| crystal | system | functional | remark | electric quadrupole coupling constant C_Q of the O-17 nucleus [MHz] |
|---|---|---|---|---|
| amorphous 2:3:1 indium-gallium-zinc oxide | O atom (bonded to 1 In and 2 Ga; 3.42 Å from the defect) at interstitial H (charge +1; as a hydroxyl; nearest metals Ga at 2.5 Å, Ga at 2.6 Å, Ga at 2.6 Å, Zn at 2.7 Å and In at 2.8 Å) | LAK on r2SCAN geometries | such values missed their lab check; a learned potential made the glass | 4.20 |
| amorphous 3:2:1 indium-gallium-zinc oxide | O atom (bonded to 3 In at 2.03 to 2.11 Å), undefected host, quenched structure no. 8 | HSE06 on r2SCAN geometries | such values missed their lab check; a learned potential made the glass | 6.48 |